Task: estimate the DFT (r2SCAN) result for monoclinic Sc<sub>2</sub>FeZn<sub>6</sub> (C2/m).
Answer: elastic constant (C46) 23.7 GPa

Task: estimate the DFT (r2SCAN) result for orthorhombic La<sub>2</sub>Mg<sub>4</sub>AgAu (Amm2).
Answer: elastic constant (C44) 27.0 GPa, elastic constant (C55) 24.2 GPa and elastic constant (C66) 44.6 GPa

Task: estimate the r2SCAN+rVV10 result for monoclinic PdGa<sub>2</sub>I<sub>8</sub> (C2/m).
Answer: elastic constant (C11) 28.0 GPa, elastic constant (C12) 4.5 GPa, elastic constant (C13) 11.2 GPa, elastic constant (C22) 13.0 GPa, elastic constant (C23) 4.9 GPa and elastic constant (C33) 21.2 GPa

Task: estimate the r2SCAN+U result for orthorhombic La<sub>2</sub>Mo<sub>2</sub>O<sub>7</sub> (Pnnm).
Answer: elastic constant (C44) 59.8 GPa, elastic constant (C55) 66.3 GPa and elastic constant (C66) 41.8 GPa